Computed values

crystal  symmetry  case  functional  remark  result
TaNb4Ru5  P4/m  -  PET-OMAD-S (machine-learned potential)  -  bulk modulus B 240 GPa
TiTaWAl  -  (110) thin film, ~12 Å thick  PBEsol  -  D(E) averaged from about 0.2 eV below to about 0.2 eV above EF 0.781 states/eV per atom
Ta7Nb7V7C12P2  P1  near configuration  LDA  doubtful: it includes the strain energy of another functional's geometry  defect–defect interaction energy (negative if attractive) -1.194 eV
RuRhNi2  I-4m2  (100) surface plane, thickness t = 5.4 Å  HSE12s  -  electron work function 4.91 eV
Pt2NiCu9  P-3m1  (0001) surface plane, thickness t = 6.3 Å  EAM (force field)  -  specific surface energy 2.14 J/m^2
Sc5GeS5  C2/m  Se substituting for S (site 2 of 3), 1 in 20  HSE06  -  D(E) averaged from about 0.4 eV below to about 0.4 eV above EF 0.184 states/eV per atom
HgZnS2  Pm  neutral S vacancy (site 6 of 6), 24-atom cell, from the pure elements  r2SCAN  doubtful  E_form 1.90 eV
Zr2WMoS8  Pmm2  Se_S (next to 2 Mo and 1 Zr), 1/16 substitution  r2SCAN  doubtful: it includes the strain energy of another functional's geometry  substitution energy 0.22 eV